RePtFe2 (space group C2/m) | DFT (PBEsol) (remark: not the ground state) | average bond length from Re to its 12 closest atoms: 2.605 Å | average bond length from Pt to its 12 closest atoms: 2.618 Å